DFT results

When interstitial O at the Σ11 (113)[1-10] symmetric tilt grain boundary in L12 Al3Sc (0.9 solute atoms per nm²) is calculated with RPBE (remark: not checked against measurements), the lowest segregation energy relative to the same kind of site in bulk Al3Sc (negative if bound) is -0.98 eV.